First-principles data

- Ag₄S₃O₃ in P1, +1% biaxial strain in the (100) plane: PBEsol wavenumber of the lowest-lying optical phonon at the Brillouin zone centre (negative if imaginary) 73.33 cm⁻¹
- C₂Si₃ in Imm2: r²SCAN average DOS within approximately ±0.2 eV of the Fermi level 0.283 states/eV per atom
- SrTaNO₂ in P4mm: RPA@r2SCAN formation enthalpy -2.57 eV per atom
- SiGe in Imm2, -2.4% biaxial strain in the (001) plane: r²SCAN V/N 21.8 Å³ per atom
- Zn₃Al in P-6m2: WC average DOS within approximately ±0.2 eV of the Fermi level 0.374 states/eV per atom
- Na₃CrMo₂O₆ in C2/m: HSE06 (remark: not the ground state) formation enthalpy -1.73 eV per atom
- SrCO₃ (strontium carbonate) in R3m, +1% uniaxial strain along [1-100]: r2SCAN+D3(BJ)-ATM E_strained − E_unstrained 0.498 meV/atom, uniaxial stress (tension positive) 1.264 GPa
- Sc₆Pd₃LiAg₂ in Immm: r²SCAN average DOS within approximately ±0.4 eV of the Fermi level 0.718 states/eV per atom, highest zone-center phonon frequency of the computed cell 381.1 cm⁻¹, alloy formation enthalpy from the Fm-3m parent compounds Sc₂PdAg and Sc₂PdLi -2.506 meV/atom
- Ba₂InSn₃ in Cm: BEEF-vdW (remark: doubtful: it includes the strain energy of another functional's geometry) formation enthalpy -0.50 eV per atom
- Co₂TaSi₃ in P-4m2: PET-OMat-S (machine-learned potential) V/N 14.0 Å³ per atom
- Cd₂Si₂AsP₃ in C2: HSE06 (remark: without LO-TO splitting) highest-frequency Γ mode without LO–TO splitting 487 cm⁻¹
- ZnPSeS₂ in P-1: r2SCAN+D3(BJ) highest zone-center phonon frequency of the computed cell 564.1 cm⁻¹, alloy formation enthalpy from the R-3 parent compounds ZnPS₃ and ZnPSe₃ 3.599 meV/atom